Calculated properties

La₂Ni₄Zn₅ (#69) by DFT-r2SCAN → modulus of the nickel nuclear quadrupole coupling e²Qq/h 5.72 MHz, highest Ni NQR frequency 2.97 MHz